DFT results

Task: estimate the DFT-r2SCAN result for monoclinic PdOsSb6 (C2/m).
Answer: ΔEf -0.21 eV/atom

Task: estimate the r2SCAN+rVV10 result for orthorhombic Bi2Ca3O (Cmcm).
Answer: ΔEf -1.69 eV/atom

Q: What does r2SCAN+rVV10 give for ScTiO (P4/nmm)?
A: The ΔEf is -2.16 eV/atom.

Task: estimate the r2SCAN+rVV10 result for triclinic Nb2Cu3O8 (P-1).
Answer: ΔEf -1.92 eV/atom

Q: What does DFT-r2SCAN give for tetragonal Ni2ZrSi2 (I4/mmm)?
A: The ΔEf is -0.84 eV/atom.

Q: What does DFT-r2SCAN give for orthorhombic AlTi2Si3 (Amm2)?
A: The ΔEf is -0.55 eV/atom.

Q: What does r2SCAN+rVV10 give for monoclinic Bi2Sr (C2/m)?
A: The ΔEf is -0.61 eV/atom.

Q: What does DFT-r2SCAN give for Y3Co2Ge4 (C2/m)?
A: The ΔEf is -0.72 eV/atom.

Task: estimate the r2SCAN+rVV10 result for rhombohedral Ni7SrC32O32 (R3).
Answer: ΔEf -0.62 eV/atom

Q: What does r2SCAN+U give for crednerite MnCuO2?
A: The ΔEf is -1.51 eV/atom.

Task: estimate the DFT-r2SCAN result for Zr4BN3 (Pm-3m).
Answer: ΔEf -1.67 eV/atom

Q: What does DFT-r2SCAN give for monoclinic Ti4C2O (C2/m)?
A: The ΔEf is -1.40 eV/atom.

Q: What does DFT-r2SCAN give for orthorhombic Ga5Rh3Ho2 (Ibam)?
A: The ΔEf is -0.88 eV/atom.

Task: estimate the DFT-r2SCAN result for monoclinic VCo2Se3 (P21/m).
Answer: ΔEf -0.51 eV/atom

Q: What does DFT-PBEsol give for orthorhombic AlY2Si2 (Immm)?
A: The ΔEf is -0.80 eV/atom.

Q: What does HSEsol give for tetragonal ordered AlSb0.5P0.5 (I-42d)?
A: The ΔEf is -0.45 eV/atom.

Task: estimate the DFT-r2SCAN result for NbNiB3 (Cmcm).
Answer: ΔEf -0.54 eV/atom

Task: estimate the r2SCAN+U result for triclinic Mo12Zn11Na2O48 (P1).
Answer: ΔEf -1.91 eV/atom

Q: What does DFT-r2SCAN give for TcPd2 (Immm)?
A: The ΔEf is 0.07 eV/atom.

Q: What does DFT-HSE06 give for monoclinic double perovskite strontium yttrium niobate?
A: The ΔEf is -3.21 eV/atom.

Q: What does r2SCAN+rVV10 give for PrAsTe (Pnma)?
A: The ΔEf is -1.45 eV/atom.

Q: What does DFT-r2SCAN give for hexagonal Pt3Sc5 (P63/mcm)?
A: The ΔEf is -1.09 eV/atom.

Task: estimate the DFT-r2SCAN result for monoclinic CaAsI (P21/m).
Answer: ΔEf -1.36 eV/atom

Q: What does DFT-r2SCAN give for hafnium lead carbide MAX phase?
A: The ΔEf is -0.72 eV/atom.

Q: What does DFT-r2SCAN give for Cu3Ge (Pm-3m)?
A: The ΔEf is 0.03 eV/atom.

Q: What does DFT-r2SCAN give for CaMgSi2As4 (I-4)?
A: The ΔEf is -0.51 eV/atom.

Q: What does r2SCAN+rVV10 give for SrAlSiN3 (P21)?
A: The ΔEf is -1.53 eV/atom.

Task: estimate the DFT-r2SCAN result for trigonal AlSiSe3 (P-31m).
Answer: ΔEf -0.72 eV/atom

Q: What does r2SCAN+rVV10 give for BaRu2Sb2 (I4/mmm)?
A: The ΔEf is -0.52 eV/atom.

Task: estimate the DFT-r2SCAN result for Zr2TiC2 (C2/m).
Answer: ΔEf -0.82 eV/atom

Q: What does r2SCAN+rVV10 give for monoclinic HgPbAg2Se2S2 (C2)?
A: The ΔEf is -0.17 eV/atom.

Q: What does rev-vdW-DF2 give for SnTe2 (P-3m1)?
A: The ΔEf is -0.13 eV/atom.